Calculated properties

RPBE at r2SCAN's lattice gives an Al$_\text{La}$-Ge$_\text{La}$ pair in A-type lanthanum(III) oxide (charge state -1, C1 symmetry, close to Cs) an interatomic distance d_Al–O from the defect Al, averaged over 4 adjacent O atoms of 1.812 Å.